AM05 run on Rb2NaMnH6 [P-3m1, trigonal] (remark: without LO-TO splitting) finished: highest-frequency Γ mode without LO–TO splitting = 1570 cm^-1
PET-MAD-S 1.6+D3(BJ) (machine-learned potential) run on ordered Mg0.5Zn0.5Se [P-6m2, hexagonal] finished: elastic modulus C44 = 28.98 GPa, isotropic Poisson ratio (VRH) = 0.343, longitudinal sound velocity vl (polycrystalline) = 4.389 km/s, transverse sound velocity vt of the polycrystalline aggregate = 2.145 km/s, Debye temperature from elastic constants = 252.4 K
DFT (LDA) run on Ir4ZnGa3 [P4/mmm, tetragonal] finished: power reflection coefficient at 589 nm = 49.52 %, n at 589 nm = 2.987, extinction coefficient at 589 nm = 2.788, n at 193 nm = 2.704, extinction coefficient at 193 nm = 1.789
DFT-PBEsol run on Ti4CoHg3 [P4/mmm, tetragonal] (remark: doubtful: it relaxed to a cell whose proportions differ from the given one's by over 8%; without LO-TO splitting) finished: highest-frequency Γ mode without LO–TO splitting = 245 cm^-1
hybrid DFT (HSE06) run on Ni2In-type CaH2 [P63/mmc], started as Cmcm finished: crystallographic density Dx = 2.081 g/cm3, mean nearest-neighbour (NN) spacing = 2.323 Å, lattice parameter a = 3.808 Å, c lattice constant = 5.349 Å, closest interatomic contact involving calcium = 2.199 Å; vs measured: CaH2 (distorted PbCl2 type, Pnma): density 1.9 g/cm³
GLLB-SC run on Li2BeSnSe4 [I-4, tetragonal] finished: harmonic mean of the directional hole effective masses = 0.638 m_e
LAK run on YScGaN3 [Imm2, orthorhombic], P = 2.5 GPa finished: average volume per atom = 12.1 Å³/atom
hybrid DFT (HSE06) run on Hf2TiVO8 [C2/m, monoclinic] finished: calculated electronic band gap = 2.82 eV
hybrid DFT (HSE06) run on Li2SnGeSe4 [I-42m, tetragonal] finished: calculated electronic band gap = 2.04 eV
DFT-PBEsol run on PbZn5Te6 [P3m1, trigonal] finished: ΔEf = -0.33 eV/atom
OFR2 run on Cs4PtO4 [C2/m, monoclinic], (001) in-plane biaxial strain of -3% finished: density of states N(E) averaged over approximately EF ± 0.2 eV = 1.232 states/eV per atom
SCAN run on Hf3Si5C8 [P3m1] (remark: doubtful: the smearing may have much effect on the result) finished: calculated electronic band gap = 1.51 eV
DFT (r2SCAN) run on ordered PtGe0.5Si0.5 [P4/nmm, tetragonal] finished: average volume per atom = 15.3 Å³/atom
DFT (r2SCAN) run on TiAl3Cu12 [Fmm2, orthorhombic], -1% [100] uniaxial strain finished: average volume per atom = 12.1 Å³/atom
MGGAC run on Sc5HfMn4 [P4/mmm, tetragonal] finished: total magnetic moment per atom = 1.37 μB/atom
MACE-MPA-0 (machine-learned potential) run on Mn3Ir4 [I4/mmm, tetragonal] finished: lowest optical phonon frequency at Γ (imaginary shown as negative) = 58.57 cm^-1